Cr5SBr8 (space group No. 12); a learned potential, which relaxed it where DFT didn't; MLIP-relaxed volume: 25.17 A^3/atom; E_form (relaxed and evaluated with an ML potential): -0.909 eV atom⁻¹; MLIP E_hull (MLIP-relaxed structure): 41 meV atom⁻¹
HoMgCu2Au2 (space group No. 20); the learned potential PET-OMat, at its own relaxed structure and not DFT's; MLIP-relaxed volume: 17.72 A^3/atom; E_form (relaxed and evaluated with an ML potential): -0.453 eV atom⁻¹; MLIP E_hull (MLIP-relaxed structure): 81 meV atom⁻¹
RbLi2P2 (space group No. 139); the learned potential PET-MAD, at its own relaxed structure and not DFT's; MLIP-relaxed volume: 20.32 A^3/atom; E_form (relaxed and evaluated with an ML potential): -0.581 eV atom⁻¹; MLIP E_hull (MLIP-relaxed structure): 109 meV atom⁻¹
BaPrS2F (space group P4/nmm); the learned potential PET-OMat, at its own relaxed structure and not DFT's; MLIP-relaxed volume: 26.09 A^3/atom; E_form (relaxed and evaluated with an ML potential): -2.530 eV atom⁻¹; MLIP E_hull (MLIP-relaxed structure): 94 meV atom⁻¹
Rb2PtAs2 (space group No. 63); a learned potential, which relaxed it where DFT didn't; MLIP-relaxed volume: 31.70 A^3/atom; E_form (relaxed and evaluated with an ML potential): -0.515 eV atom⁻¹; MLIP E_hull (MLIP-relaxed structure): 7 meV atom⁻¹
Li2Ru4ZnP3 (space group P4mm); a learned potential, which relaxed it where DFT didn't; MLIP-relaxed volume: 15.07 A^3/atom; E_form (relaxed and evaluated with an ML potential): -0.397 eV atom⁻¹; MLIP E_hull (MLIP-relaxed structure): 181 meV atom⁻¹
Y2Pt5Si3 (space group No. 72); a learned potential, which relaxed it where DFT didn't; MLIP-relaxed volume: 17.17 A^3/atom; E_form (relaxed and evaluated with an ML potential): -1.073 eV atom⁻¹; MLIP E_hull (MLIP-relaxed structure): 34 meV atom⁻¹
Cs6BiTeF (space group No. 216); the learned potential PET-MAD, at its own relaxed structure and not DFT's; MLIP-relaxed volume: 45.10 A^3/atom; E_form (relaxed and evaluated with an ML potential): -1.252 eV atom⁻¹; MLIP E_hull (MLIP-relaxed structure): 43 meV atom⁻¹
NaRh2GaP (space group No. 107); the learned potential PET-MAD, at its own relaxed structure and not DFT's; MLIP-relaxed volume: 16.41 A^3/atom; E_form (relaxed and evaluated with an ML potential): -0.725 eV atom⁻¹; MLIP E_hull (MLIP-relaxed structure): 8 meV atom⁻¹
CsRu2Sb2 (space group No. 139); the learned potential PET-MAD, at its own relaxed structure and not DFT's; MLIP-relaxed volume: 28.03 A^3/atom; E_form (relaxed and evaluated with an ML potential): -0.235 eV atom⁻¹; MLIP E_hull (MLIP-relaxed structure): 97 meV atom⁻¹
Mg3PtAl (space group No. 198); the learned potential PET-MAD, at its own relaxed structure and not DFT's; MLIP-relaxed volume: 17.72 A^3/atom; E_form (relaxed and evaluated with an ML potential): -0.552 eV atom⁻¹; MLIP E_hull (MLIP-relaxed structure): 49 meV atom⁻¹
Li2Sb2O5 (space group No. 5); the learned potential PET-MAD, at its own relaxed structure and not DFT's; MLIP-relaxed volume: 12.77 A^3/atom; E_form (relaxed and evaluated with an ML potential): -1.696 eV atom⁻¹; MLIP E_hull (MLIP-relaxed structure): 103 meV atom⁻¹
Mg3Ni2H12 (space group No. 115); the learned potential PET-OMATPES, at its own relaxed structure and not DFT's; MLIP-relaxed volume: 7.41 A^3/atom; E_form (relaxed and evaluated with an ML potential): -0.113 eV atom⁻¹; MLIP E_hull (MLIP-relaxed structure): 66 meV atom⁻¹
W3Co3B2P (space group No. 189); a learned potential, which relaxed it where DFT didn't; MLIP-relaxed volume: 10.83 A^3/atom; E_form (relaxed and evaluated with an ML potential): -0.317 eV atom⁻¹; MLIP E_hull (MLIP-relaxed structure): 96 meV atom⁻¹
SrSnN2 (space group No. 38); a learned potential, which relaxed it where DFT didn't; MLIP-relaxed volume: 16.23 A^3/atom; E_form (relaxed and evaluated with an ML potential): -0.299 eV atom⁻¹; MLIP E_hull (MLIP-relaxed structure): 165 meV atom⁻¹
Li2CuF4 (space group No. 14); a learned potential, which relaxed it where DFT didn't; MLIP-relaxed volume: 10.97 A^3/atom; E_form (relaxed and evaluated with an ML potential): -2.581 eV atom⁻¹; MLIP E_hull (MLIP-relaxed structure): 49 meV atom⁻¹